Calculated properties

We ran PBEsol on ZB Al0.83Sc0.17N containing 2.08% yttrium (cation basis) (stress-free, one quasi-random Al39Sc8YN48 cell) (remark: the same calculation in HSE06 missed its lab check) and found that its calculated bandgap (counting any defect levels) is 2.79 eV.

When Ge substituting for W in free-standing monolayer 2H-WSe2 is calculated with HSE06 (remark: not checked against measurements), the formation energy when neutral (from diamond-structure Ge and bcc W) is 4.61 eV.

We ran r2SCAN on a vacant gallium site neighboring hydrogen at an interstitial site in InGaZnO4 (indium gallium zinc oxide) in No. 10 (Ga and Zn ordered in rows, charge -2) (remark: such values missed their lab check) and found that its initial-state ΔBE(O 1s) vs. defect-free crystal (single atom at r = 1.4 Å from defect center) is 0.06 eV, its initial-state ΔBE(O 1s) vs. defect-free crystal (single atom at r = 2.0 Å from defect center) is -1.46 eV, its ΔEB(O 1s) relative to the perfect crystal (initial state, mean of 2 atoms 2.4 Å from the defect centre) is -1.75 eV, its initial-state ΔBE(O 1s) vs. defect-free crystal (single atom at r = 2.8 Å from defect center) is -1.17 eV, its ΔEB(O 1s) relative to the perfect crystal (initial state, mean of 2 atoms 3.6 Å from the defect centre) is -0.49 eV and its ΔEB(O 1s) relative to the perfect crystal (initial state, mean of 2 atoms 4.1 Å from the defect centre) is -0.95 eV.

We ran ωB97X-D3(BJ) on gaseous Zn(iPr)2⁻ (doublet, anion of: diisopropylzinc) (remark: the ion is at best metastable) and found that its Hirshfeld charge on Zn is 0.03 e, its Hirshfeld charge on each isopropyl ligand is -0.51 e, its Hirshfeld spin population ρ_spin(Zn) is 0.64 and its Hirshfeld spin population on each isopropyl ligand is 0.18.

When an O atom (bonded to 2 In and 2 Zn; 3.11 Å from the defect) at interstitial H (charge +1; as a hydroxyl; nearest metals Zn at 2.5 Å, Zn at 2.6 Å, In at 2.8 Å, Zn at 2.8 Å and Zn at 2.9 Å) in non-crystalline In–Ga–Zn oxide with [In]:[Ga]:[Zn] = 1:1:2 is calculated with r2SCAN (remark: such values missed their lab check; a learned potential made the glass), the ¹⁷O QCC (C_Q) is -2.40 MHz and the asymmetry parameter of the nuclear quadrupole interaction is 0.55.

When a substitutional indium dopant neighboring a substitutional zinc dopant in c-elemental silicon (charge 0, spin 1/2, about Cs symmetry, nucleus: In with 3 Si at 2.52 to 2.54 Å and 1 Zn at 2.89 Å, part of the defect, 3.94 Å from the atom with the most spin) is calculated with HSE06 (remark: the cell is far too small for this state; the isotropic part lacks core polarization), the Fermi contact hyperfine parameter a of ¹¹⁵In is -68.9 MHz and the ¹¹⁵In anisotropic HF coupling A_aniso (A∥ = A_iso + 2A_aniso) is 18.7 MHz.

When a full inhibitor layer of aniline (bound by aniline → C6H6N* + H*) on clean RuO2(110) (1.18 nm² cell, 1.7 molecules per nm²) is calculated with rev-vdW-DF2//r²SCAN+rVV10 (remark: r2SCAN+rVV10 missed its lab check on layers' densities and losses; another form of the layer is likelier; its electronic state is in doubt), the total reaction energy of the layer divided by its number of molecules is -2.27 eV and the reaction energy for refilling the vacancy left by the most weakly bound molecule is -2.30 eV.

We ran r²SCAN with semicore states on a Zn atom (bonded to 4 O at 1.94 to 2.11 Å) in amorphous In-Ga-Zn oxide (In:Ga:Zn = 1:1:4) (defect-free, quenched sample 4) (remark: such values missed their lab check; a learned potential made the glass) and found that its ⁶⁷Zn NQCC (C_Q) is 20.0 MHz.

When CHOH* → COH* + H* on Ni(111) is calculated with rev-vdW-DF2 (remark: this method missed its lab check), the activation energy from the adsorbed reactant is 0.09 eV.

We ran ωB97X-D3(BJ) on gaseous S2F10⁺ (doublet, cation of: disulfur decafluoride) and found that its lowest net atomic charge on F from Hirshfeld population analysis is -0.03 e, its maximum Hirshfeld partial charge among the F atoms is 0.02 e, its Hirshfeld partial charge on each sulfur atom is 0.60 e, its lowest Hirshfeld atomic spin density among the F atoms is 0.00, its highest Hirshfeld spin population among the fluorine atoms is 0.07 and its Hirshfeld spin population per S atom is 0.23.

We ran rev-vdW-DF2 on CHF3 adsorbed on Mo(110)-(2×1)-O with 0.5 ML O in threefold hollows (coverage 0.89 per nm², intact) (remark: not checked against measurements) and found that its adsorption energy, defined as E(adsorbate/surface) − E(surface) − E(free adsorbate) is -0.26 eV.

When oxygen vacancy in amorphous indium–gallium oxide (In:Ga atomic ratio 1:2) (180-atom sample no. 2) is calculated with HSE06 (remark: a learned potential made the glass; not checked against measurements; the RPA puts such levels lower in energy; corrected for the glass's own relaxation), the energy of the conduction band minimum relative to the (+2/0) transition level, between each charge state's most favourable site is 0.05 eV.

We ran rev-vdW-DF2//r²SCAN+rVV10 on the reaction BuSH → SBu* + H* (by S-H scission; BuSH = butanethiol) on hydroxylated (-111) surface of monoclinic ZrO2, with 4.5 bridging OH groups per nm² (1.33 nm² cell) (remark: r2SCAN+rVV10 missed its lab check on barriers) and found that its energy of the transition state with respect to the separated reactants is -0.82 eV.

We ran r2SCAN on a substitutional indium dopant in Cu (copper) in No. 225 (108-site supercell) and found that its Bader charge on In is 0.43 e, its closest In-Cu contact is 2.61 Å, its distance of the indium atom from its nominal lattice position is 0.00 Å, its number of nearest neighbors of the In atom is 12, its Ω_rel is 9.8 Å^3 and its hydrostatic component of the elastic dipole, Tr(P)/3 is 10.0 eV.

We ran optB88-vdW on rev-vdW-DF2 geometries on an ordered monolayer of the phosphonic acid C4H11O3P (R-PO(OH)2 → RPO3H* + ½ H2, R = butyl) on bare Au(111) (4.58 molecules per nm², 1 per cell) (remark: not checked against measurements; without the herringbone reconstruction) and found that its energy of reaction per attached molecule starting from the unfunctionalised substrate and the gas (negative if downhill) is -0.94 eV.

When polar orthorhombic ZrO2 with Sn substituting for 18.8% of the cations (stress-free, one quasi-random Zr26Sn6O64 cell, single domain, axis 1 the long one and 3 along the polarization as counted from fluorite) is calculated with PBEsol (remark: not checked against measurements), the elastic stiffness constant C11 is 228 GPa, the elastic stiffness constant C22 is 347 GPa, the elastic stiffness constant C33 is 329 GPa, the elastic stiffness constant C23 is 104 GPa, the elastic stiffness constant C13 is 42 GPa and the elastic stiffness constant C12 is 89 GPa.

We ran r²SCAN+rVV10 on interstitial vanadium inside the layer in free-standing monolayer 2H-MoS2 (remark: the same atoms are lower as another defect; such values missed their lab check) and found that its E(0/+) - E_VBM is 0.31 eV, its donor ionization energy (0/+) is 1.45 eV, its (+1/0) transition level referenced to vacuum is -5.85 eV, its acceptor ionization energy (-/0) is 1.19 eV, its E_CBM - E(-/0) is 0.58 eV and its (0/-1) transition level referenced to vacuum is -4.97 eV.

When the reaction O-H* + AlMe2(OiPr) → O-AlMe(OiPr)* + CH4 (AlMe2(OiPr) = isopropoxodimethylaluminium) on O-terminated TiN(111) with 1 ML O on the sites of the next N layer and H on 1/3 of the O atoms (0.93 nm² cell) is calculated with rev-vdW-DF2//r²SCAN+rVV10 (remark: not checked against measurements), the reaction energy between isolated reactants and isolated products is -2.78 eV.

When wurtzite AlN with 25% Mg and 8.33% Mo on the cation sublattice (stress-free, one quasi-random Al32Mg12Mo4N48 cell, uniform polarization reversal through the layered hexagonal structure) is calculated with r²SCAN+rVV10 (remark: not checked against measurements; an electronic state is unsure; a structure wasn't relaxed in its final electronic state; sensitive to the k-mesh or electronic state), the ferroelectric switching energy barrier is 101.3 meV per formula unit and the energy of the switched state referenced to the as-built state, dopants staying on the same sites is 23.5 meV per formula unit.

When gaseous MoBr2(CO)2 (name: dibromodicarbonylmolybdenum) is calculated with PBE0-D3(BJ)//ωB97X-D3(BJ) (remark: not checked against measurements), the vertical IE is 8.55 eV, the IE_ad is 8.35 eV, the VEA is 2.50 eV, the EA (adiabatic) is 2.91 eV and the vertical detachment energy (VDE) of the anion is 3.23 eV.

We ran rev-vdW-DF2 on Pd15P2 in No. 148 (remark: not checked against measurements; counts from a falsely ferromagnetic state of an element) and found that its free energy of formation from the elements (solid Pd + black phosphorus) at 200 °C, harmonic approximation is -0.255 eV per atom, its free energy of formation from the elements (solid Pd + black phosphorus) at 300 °C, harmonic approximation is -0.257 eV per atom and its free energy of formation from the elements (solid Pd + black phosphorus) at 400 °C, harmonic approximation is -0.260 eV per atom.

We ran r²SCAN+rVV10 on single In atom on freestanding graphene containing a V6 pore (one missing hexagon) (where it lands) and found that its Bader charge on the In atom is 1.13 e, its Hirshfeld magnetic moment of In is 0.12 Bohr magnetons, its total spin moment M_tot is 1 Bohr magnetons and its shortest In–C distance d_min is 2.10 Å.

When the (11-20)-plane 180° domain wall of wz-AlN (the armchair inversion boundary, at -2% biaxial strain across the polar axis) is calculated with HSE06 on r²SCAN+rVV10 geometries (remark: not checked against measurements; small changes of the gap are unreliable), the calculated bandgap (of a single domain, on the supercell's k-mesh) is 6.02 eV, the calculated bandgap (with the walls, on the supercell's k-mesh) is 5.92 eV, the valence-band offset relative to a single domain is 0.09 eV and the conduction band edge relative to a single domain's is -0.01 eV.

When the surface dissociation step AlF3* + * → AlF2* + F* on Al/Ni-terminated NiAl(110) is calculated with optB88-vdW//rev-vdW-DF2 (remark: the same calculation in rev-vdW-DF2 missed its lab check; no saddle was found on the path; the top lies below the separated reactants or products), the maximum energy along the proposed reaction path, relative to the adsorbed reactant is 0.69 eV and the E_max of the proposed path vs. gas-phase reactant is -1.26 eV.

We ran r2SCAN on the intrinsic-type stacking fault on the (111) plane of ZnS (zinc monosulfide) in No. 216 (with 2×10²⁰ free electrons per cm³) (remark: not checked against measurements) and found that its planar fault energy is 14.3 mJ/m².

We ran HSE06 on r²SCAN+rVV10 geometries on polar orthorhombic ZrO2 with Si substituting for 6.25% of the cations ((001) film at -3% biaxial strain, one quasi-random Zr30Si2O64 cell, uniform polarization reversal with oxygen crossing the cation planes, through Pbcm) and found that its calculated bandgap (at the transition state) is 5.25 eV.

We ran ωB97M(2)//ωB97M-V on the gas-phase reaction TaEt5 → TaHEt4 + C2H4 (remark: not checked against measurements; the saddle lies below the separated products) and found that its single-step enthalpy barrier at 298 K is 97.2 kJ mol⁻¹.

We ran CCSD(T)//ωB97X-D3(BJ) on the gas-phase dissociation InH3(AsH3) → InH3 + AsH3 (remark: not checked against measurements) and found that its bond cleavage energy at 0 K is 0.30 eV.

We ran r2SCAN on S substituting for Al at the coincidence interface of NiAl(110) with Ta-terminated WC-type TaN(0001) (one solute atom per 1.51 nm², matched at 13:20 surface cells, rotated by 16.1°, TaN strained by 1.5% and -0.6%) (remark: not checked against measurements; an idealized interface, with no sites tried inside the TaN; the host has moments that may be an artifact; the conductor would break within itself first) and found that its free-surface segregation energy E_seg^FS (solute on the TaN fracture surface, referenced to a substitutional site in bulk NiAl, negative if bound) is -4.22 eV.

We ran r2SCAN on a carbon substitutional on oxygen neighboring a nitrogen substitutional on oxygen in beta-gallium sesquioxide in No. 12 (charge -1, at a 3-fold site of O, C1 but nearly Cs symmetry) and found that its C–N bond length at the defect is 1.564 Å and its total magnetic moment (spin contribution) is 0 Bohr magnetons.

We ran r2SCAN on an In atom (bonded to 5 O at 2.02 to 2.22 Å) in amorphous oxide of In and Ga in the atomic ratio 1:1 (defect-free, quenched sample 3) (remark: such values missed their lab check, which had only other elements; a learned potential made the glass) and found that its ¹¹⁵In NMR quadrupolar coupling parameter C_Q is -311 MHz and its asymmetry parameter of the nuclear quadrupole interaction is 0.50.

When H3PO4-assisted hydrolysis of the Si–O bond in the SiO2 cluster model Si(OSiH3)(OH)2-OSiH3 in aqueous solution (3 further explicit waters, etchant at 1 mol/L, associative path) is calculated with LC-ωPBE-D3(BJ)/SMD//B3LYP-D4 (remark: this method missed its lab check; the change with temperature is unreliable), the lg(k/s⁻¹) per bond from Eyring theory at 80 °C and c(etchant) = 1 mol/L is -1.4 and the lg(k/s⁻¹) per bond from Eyring theory at 160 °C and c(etchant) = 1 mol/L is -1.1.